Simulation summary

At the r2SCAN level, RuIr2 (Immm, #71) shows a shear modulus of 247 GPa and an E of 606 GPa.